We ran r2SCAN+rVV10 on C10H14MgN4O8 [P-1] and found that its elastic constant (C45) is 2.6 GPa, its elastic constant (C46) is -4.1 GPa and its elastic constant (C56) is 1.2 GPa.